Si/Ti-terminated Ti5Si3(0001) with adsorbed SiFN(CH3)2 was studied in optB88-vdW//rev-vdW-DF2 (remark: the same calculation in rev-vdW-DF2 missed its lab check; the program warned about an electronic state), where its E_f vs. CH4(g), NH3(g), SiH4(g), HF(g) and H2(g) equals -1.93 eV.
Within HISS, Ga replacing Al near the interface of an amorphous Al2O3 layer on amorphous In3GaZn2O8 (5.1 Å into the amorphous Al2O3 from interface 1, at a site bonded to 5 O) (remark: one site in one model; shallow levels aren't counted) is found to have a charge state stable throughout the band gap of amorphous In3GaZn2O8 of 0.00 e.
The 11 O atoms (those within 4 Å of the defect) at an O vacancy (charge +2; the missing O was bonded to 1 In and 2 Ga; nearest metals In at 2.2 Å, Ga at 2.4 Å, Ga at 2.8 Å, Ga at 2.9 Å and Zn at 3.0 Å) in amorphous oxide with a metal composition of In:Ga:Zn = 1:3:2 was studied in r2SCAN (remark: not checked against measurements; a learned potential made the glass; without the cell's charged background, about 0.2 eV higher per unit of positive charge), where its mean O 1s binding energy shift in the initial-state approximation, relative to the same atoms without the defect equals 0.18 eV.
Within r2SCAN, interstitial H in the HfSiO4/Si(001) interface region (0.2 Å into the amorphous HfSiO4 from interface 2, the lower (001) face of Si against HfSiO4, bonded to 2 Si at charge +1, bonded to 1 Si at charge -1) (remark: one site in one model; the same calculation in HSE06 missed its lab check) is found to have a thermodynamic transition level ε(+1/0) relative to the Si valence band maximum of 0.19 eV and a thermodynamic transition level ε(0/-1) relative to the Si valence band maximum of 0.48 eV.
the gas-phase dissociation Co(CO)(NO)(NMe3) → Co(CO)(NO) + NMe3 was studied in r2SCAN-D4//ωB97X-D3(BJ) (remark: not checked against measurements), where its ΔE_diss(0 K) equals 1.47 eV.
The 78 O atoms in amorphous Ga-Zn oxide (Ga:Zn = 1:5) (defect-free, quenched sample 6) was studied in LAK on r2SCAN geometries (remark: such values missed their lab check; a learned potential made the glass), where its ¹⁷O C_Q magnitude averaged over all sites equals 2.72 MHz, its magnitude of the ¹⁷O quadrupole coupling constant C_Q averaged over the 17 atoms with 3 metal nearest neighbors equals 4.01 MHz and its magnitude of the ¹⁷O quadrupole coupling constant C_Q averaged over the 59 atoms with 4 metal nearest neighbors equals 2.34 MHz.
An O atom (bonded to 3 In and 1 Ga at 1.89 to 2.29 Å) in amorphous oxide with a metal composition of In:Ga:Zn = 3:1:1 (defect-free, quenched sample 6) was studied in r2SCAN with semicore states (remark: such values missed their lab check; a learned potential made the glass; the sign means little, as η is near 1), where its C_Q (e²qQ/h) of ¹⁷O equals -2.28 MHz.
Within r2SCAN+rVV10, the reaction O-H* + O-SnMe(NMe2)2* → (O)2SnMe(NMe2)* + HNMe2 (later ligand exchange; following O-H* + SnMe(NMe2)3 → O-SnMe(NMe2)2* + HNMe2; the grafted Sn is bonded to one O of the surface) on SiO2 (amorphous, OH coverage 4.1 nm⁻²) (1.45 nm² cell) (remark: one patch of a glass that a learned potential made) is found to have a highest occupied level of the slab relative to the vacuum level before the reaction of -5.19 eV, an energy of the slab's lowest unoccupied state relative to the vacuum level before reaction of -1.33 eV and a change in outward dipole moment per cell from the initial surface to the transition state of 0.19 e Å.